{"compound": "OP2Yb4", "space_group": "I4/mmm, No. 139", "method": "MACE-MPA-0 (machine-learned potential)", "volume [Å³/atom]": 21}